{"formula": "Ti-Rh-Ag compound Ti4RhAg", "case": "film with its surfaces parallel to the (110) planes, about 8 Å thick, with Au for the outermost Rh", "xc": "DFT (PBEsol)", "mean distance to the nearest neighbour [Å]": 2.694, "height between the outermost atoms [Å]": 6.658, "distance from a replaced site to the nearest atom of the rest of the film [Å]": 2.676}
{"formula": "calcium palladium germanide (CaPdGe)", "sg": "P2_1/c, monoclinic", "case": "(010) facet, 11.4 Å film", "xc": "DFT-LDA", "computed band gap [eV]": 0.00}
{"formula": "Ir2Rh9Pt", "sg": "P4/mmm", "case": "neutral H interstitial, 48-atom cell", "xc": "r²SCAN+SOC", "remark": "doubtful: the result may have an error that comes from the set-up or the analysis", "density of states within about 0.4 eV of the Fermi level [states/eV per atom]": 1.230}
{"formula": "Zr5Ge3", "sg": "Fmmm", "xc": "HSE06 hybrid DFT", "density of states within about 0.4 eV of the Fermi level [states/eV per atom]": 0.689}
{"formula": "V-Cr-Ru compound VCrRu2", "sg": "P4/mmm, tetragonal", "xc": "RPA@PBEsol", "remark": "doubtful: it includes the strain energy of another functional's geometry", "energy of mixing from VRu and CrRu in the Pm-3m structure [meV/atom]": -38.82}
{"formula": "zirconium nitride chloride", "case": "nitrogen-site oxygen (ON) in a sheet, 1 in 8", "xc": "r²SCAN+rVV10", "remark": "doubtful", "net spin moment of the cell [μB]": 0.333, "largest spin moment on one atom [μB]": 0.025}
{"formula": "LiCrGe2O6", "sg": "C2/c, monoclinic", "xc": "HSE06 hybrid DFT", "formation energy [eV/atom]": -1.96}
{"formula": "K2CdGeSe4", "sg": "I-42m, tetragonal", "case": "(100) facet, 11.9 Å film", "xc": "DFT (PBEsol)", "surface energy [J/m2]": 0.23}
{"formula": "MgTiN2", "sg": "R-3m", "case": "(10-10) surface, 3.5 Å film", "xc": "r2SCAN meta-GGA", "computed band gap [eV]": 1.03}
{"formula": "cooperite (platinum(II) sulfide)", "case": "platinum-site niobium (NbPt), 1 in 16", "xc": "PBEsol+DMFT", "largest lasting moment of a d shell in the paramagnet [μB]": 1.236, "largest instantaneous moment of a d shell [μB]": 1.944}
{"formula": "MnPt3O6", "sg": "Cmmm", "case": "neutral O interstitial, 30-atom cell", "xc": "r²SCAN+rVV10", "remark": "not the ground state", "computed gap between filled and empty levels [eV]": 0.035}
{"formula": "La2FeSnO6", "sg": "R-3", "case": "(11-20) surface, 5.8 Å film", "xc": "r2SCAN meta-GGA", "remark": "not the ground state", "ionization potential [eV]": 4.54}
{"formula": "strontium gallium silicide (SrGaSi)", "sg": "I4_1md, tetragonal", "case": "strontium-site sodium (NaSr), 1 in 10", "xc": "rev-vdW-DF2", "density of states within about 0.4 eV of the Fermi level [states/eV per atom]": 0.442}
{"formula": "ruthenium diboride", "case": "film with its surfaces parallel to the (110) planes, about 7 Å thick", "xc": "rMGGAC", "work function [eV]": 5.24}
{"formula": "Ru-Rh compound RuRh4", "sg": "I4/m, tetragonal", "xc": "DFT (PBEsol)", "bulk modulus [GPa]": 306}
{"formula": "V-Zn-Pt compound VZn5Pt3", "sg": "Imm2, orthorhombic", "xc": "MACE-MPA-0 (machine-learned potential)", "elastic Debye temperature [K]": 281.9}
{"formula": "Zr3Ni2Si4", "sg": "C2/m", "xc": "HSE12s", "computed band gap [eV]": 0.00}
{"formula": "barium gold zinc germanide (Ba2Au3Zn4Ge)", "sg": "P-4m2, tetragonal", "case": "neutral gold interstitial (Au(i)), 30-atom cell", "xc": "HSE06 hybrid DFT", "density of states within about 0.4 eV of the Fermi level [states/eV per atom]": 0.352}
{"formula": "CaMgIn", "sg": "P-62m", "xc": "r²SCAN+SOC", "computed band gap [eV]": 0.00}
{"formula": "hafnium disilicide", "case": "film with its surfaces parallel to the (0001) planes, about 11 Å thick, with Zr for the outermost Hf", "xc": "HSEsol", "work function [eV]": 3.42}
{"formula": "PtPdSi", "sg": "Pm", "case": "Co substituting for Pt (site 1 of 3), 1 in 12", "xc": "HSE06 hybrid DFT", "density of states within about 0.4 eV of the Fermi level [states/eV per atom]": 0.198}
{"formula": "Ca-La-Pt-In compound CaLaPt4In2", "sg": "P-6m2, hexagonal", "case": "platinum-site palladium (PdPt) (next to 3 Ca, 3 In, 1 La and 4 Pt), 1 in 16", "xc": "rev-vdW-DF2", "remark": "doubtful: it includes the strain energy of another functional's geometry", "substitution energy [eV]": 0.10}
{"formula": "gold germanide (Au8Ge)", "sg": "I4/mmm, tetragonal", "case": "neutral germanium on the gold site (GeAu) (next to 10 Au and 2 Ge), 27-atom cell, Ge-rich", "xc": "PET-OMat-S (machine-learned potential)", "formation energy [eV]": 0.22}
{"formula": "Zn4S3Te", "sg": "P-4m2, tetragonal", "case": "neutral interstitial oxygen atom (O(i)), 32-atom cell", "xc": "HSE06 hybrid DFT", "computed widest gap near the Fermi level [eV]": 2.220, "computed gap between filled and empty levels [eV]": 2.220}